HgClI (P-4m2) by DFT (LDA) (remark: doubtful: it relaxed to a cell whose proportions differ from the given one's by over 8%) => electron effective mass m* 0.16 m_e
YCuCr₃O₈ (P3m1) by PBE+U => net magnetization 0.5 μB per atom
GdLuBr₆, 2D sheet by DFT-r2SCAN => maximum local spin moment 6.765 μ_B
stannite Cu2CdGeSe4 (I-42m), -3.6% biaxial strain in the (001) plane, other dimensions held by DFT-r2SCAN => strain energy 30.18 meV atom⁻¹, direction-averaged in-plane stress σip (positive for tension) -6.155 GPa